DFT (r2SCAN) gives CeRu₂Ga₂B in P4/mmm, no. 123 a formation enthalpy of -0.66 eV per atom.

r²SCAN+rVV10 predicts that KLiNb2O6 in P4mm has a formation enthalpy of -2.78 eV per atom.

HSE06+D3 gives Bi₃TeBr₇ in P3̄m1, no. 164 a formation enthalpy of -0.67 eV per atom.

r²SCAN+rVV10 gives BaBi₄Te₄ in P3̄m1, no. 164 a formation enthalpy of -0.57 eV per atom.